First-principles data

When the gas-phase DEA channel SnO(OH)2 + e⁻ → SnO(OH)⁻ + OH is calculated with PBE0-D3(BJ)//ωB97X-D3(BJ) (remark: not checked against measurements), the thermochemical threshold energy at 0 K is 0.15 eV.
When adsorbed H2O on bare Pt(111) (coverage 0.94 per nm², intact) is calculated with vdW-DF2 (remark: the same calculation in r2SCAN+rVV10 missed its lab check), the adsorption energy (negative if bound) is -0.28 eV.
When one extra Li atom in amorphous SiC:H containing 42% H (charge +1, mean over cells' lowest sites) is calculated with DFT-r2SCAN (remark: this method missed its lab check; the glass is a bond-switching model), the distance from Li to its nearest atom is 1.89 Å.
When a Ga atom (bonded to 4 O; 3.56 Å from the defect) at interstitial H (charge -1; as a hydroxyl; nearest metals Zn at 2.4 Å, Zn at 2.5 Å, In at 2.7 Å, In at 2.8 Å and Ga at 3.2 Å) in InGaZnO4 (amorphous, quench rate = 270 K/ps) is calculated with DFT-r2SCAN (remark: not checked against measurements; a learned potential made the glass; metals trap two of the electrons, and in HSE06 such forms are almost never as stable as charge +1; without the cell's charged background, about 0.2 eV higher per unit of positive charge; with the core hole its sign may differ), the initial-state Ga 1s binding-energy shift (relative to its element's mean in the defect-free film) is -0.12 eV and the initial-state Ga 1s binding-energy shift (relative to the same atom without the defect) is -0.06 eV.
When an I atom (no bond to the surface; accepting 3 H bonds from N) of reacted HI (split into I (with no bond to the surface) and H (on N)) on (0001) surface of β-Si3N4 with NH2 and NH coverages of 6.0 and 6.0 nm⁻² (coverage 0.67 per nm²) is calculated with r2SCAN on r2SCAN+rVV10 geometries (remark: other products may be lower), the Bader charge of I (ground state) is -0.77 e, the Bader charge of I (with the core hole, counting its charge) is 0.06 e and the adsorbate's gain of Bader electrons with the core hole (which overstates the charge transfer) is 0.18.
When HF-mediated Si–Ge bond scission in the SiGe model cluster SiH2F-GeH3 in water (3 further explicit waters, etchant at 1 mol/L, associative path) is calculated with ωB97M-V/SMD//B3LYP-D4 (remark: this method missed its lab check), the Gibbs energy of the reactant complex relative to the separated reactants (25 °C) is 25.3 kJ/mol, the Gibbs energy of the first transition state relative to the separated reactants (Si-F forms and H transfer, 25 °C) is 31.3 kJ/mol, the Gibbs energy of the first intermediate relative to the separated reactants (adduct, 25 °C) is 25.8 kJ/mol, the Gibbs energy of the second transition state relative to the separated reactants (Si-Ge breaks, 25 °C) is 70.0 kJ/mol, the Gibbs energy of the second intermediate relative to the separated reactants (with the bond broken and a new group on the center, 25 °C) is 50.5 kJ/mol and the Gibbs energy of the third transition state relative to the separated reactants (2 H transfers, 25 °C) is 58.1 kJ/mol.
We ran r2SCAN with HSE06 band edges on the point defect Ge_Nb in trigonal NbLiO3 (remark: this method missed its lab check on levels) and found that its zero phonon line (electron capture at charge 0) is 3.81 eV, its relaxation energy (electron capture at charge 0) is 1.20 eV, its mean phonon energy (electron capture at charge 0) is 59 meV, its lower bound on the Huang Rhys factor (electron capture at charge 0) is 20.2, its classical barrier to nonradiative capture (electron capture at charge 0) is 1.43 eV and its emission width at 300 K (electron capture at charge 0) is 0.69 eV.
We ran scalar-relativistic CCSD(T) on a neutral Co atom interacting with a neutral Hf atom in vacuum (lowest electronic state found, relative to the separate atoms) (remark: not checked against measurements; lacks spin-orbit coupling, which matters here) and found that its interaction energy (1.3 Å apart) is 21.66 eV, its interaction energy (1.4 Å apart) is 10.80 eV, its interaction energy (1.5 Å apart) is 4.580 eV and its interaction energy (1.6 Å apart) is 1.061 eV.